crystal	case	method	remark	sum of the two in-plane components of the infrared intensity per cell [km/mol]
amorphous SiO2 with 4.1 OH per nm²	band of the O-H stretch of hydrogen-bonded OH bonded to Si (the higher in wavenumber of 2 such; one mode per cell) at the reacting site after the step O-H* + O-Hf(OH)3* → (O)2Hf(OH)2* + H2O (earlier: HfCl4 binds at O-H and loses Cl as HCl, then H2O replaces the grafted group's Cl with OH, releasing HCl (three times)), 1.5 nm² cell	GGA-PBEsol	not checked against measurements; one small patch, and a learned potential made the glass; the product may have lower forms; rough, from few k-points	2500